First-principles data

| Compound | Space group | System | Method | Shortest Rh-Si distance (the lower of its 2 distinct values) [Å] | Shortest Rh-Si distance (the higher of its 2 distinct values) [Å] |
|---|---|---|---|---|---|
| rhodium silicide Rh2Si | Pnma | (100)-oriented surface, Co2Si-type structure, axes b < a < c, 16.4 Å slab, relaxed in the 1×1 cell, cut between atomic planes 0.72 Å apart, with Rh outermost on both sides, on one of the slab's two faces, for the outermost Rh atom | r²SCAN | 2.319 | 2.372 |